| Formula | Space group | Case | Method | Work function [eV] | lab value |
|---|---|---|---|---|---|
| half-Heusler MgPtSb | F-43m | (100) surface | r²SCAN | 4.5 | - |
| Li4MgGe | P6/mmm, hexagonal | (11-24) facet | r²SCAN | 2.9 | - |
| ZrFe3Ge2 | P63/mmc, hexagonal | (0001) facet | r²SCAN | 2.6 | - |
| Sc3ZnGa2 | P-3m1 | (01-14) surface | r²SCAN | 4.0 | - |
| titanium silicon carbide MAX phase | - | (10-10) facet | r²SCAN | 4.0 | Ti3SiC2 (P63/mmc): work function 5.07 eV |
| ZrTaP | Pnma | (210) surface | r²SCAN+rVV10 | 4.0 | - |
| TaS3 | C2/m | (100) surface | r²SCAN+rVV10 | 4.7 | - |
| Ni3B (trinickel boride) | Pnma, orthorhombic | (001) facet, no spin | r²SCAN | 5.1 | - |
| MnFe4Ga | P-1 | (10-3) surface | r²SCAN | 4.6 | - |
| LaAu | Pnma, orthorhombic | (210) facet | r²SCAN | 2.9 | - |
| NbMo5 | Cmmm, orthorhombic | (131) facet | r²SCAN | 4.5 | - |
| TiRh8 | I4/mmm, tetragonal | (411) facet | r²SCAN | 4.7 | - |